Compound, Space group, Theory, Optical constant k of the film at 193 nm, Re(ñ) of the film at 193 nm, "Layer thickness d (OD = 3, λ = 193 nm) [nm]"
orthorhombic W13Ti3, "Amm2, orthorhombic", "r2SCAN, with independent particles", 3.47, 1.35, 31
hcp praseodymium, "P63/mmc, hexagonal", "r2SCAN, with independent particles", 1.34, 0.76, 86